Computed values

Within DFT-r2SCAN, a (110)-oriented slab of HfAuCuIn (thickness ~9 Å, Ni replacing the outermost Cu atoms) is found to have a WF of 4.36 eV. The (10-10) surface of Ti3MoAl2 in P-3m1 (7.7 Å film) was studied in r²SCAN+rVV10+SOC, where its WF equals 4.03 eV. A neutral magnesium-on-copper antisite (Mg_Cu) in MgScCuZn in No. 216 (supercell size: 32 atoms, reference: pure elements) was studied in DFT-PBEsol, where its energy of formation equals 0.59 eV. A (100) film of TiAu (about 14 Å thick, with Pt for the outermost Au) was studied in vdW-DF, where its theoretical E_gap equals 0.00 eV.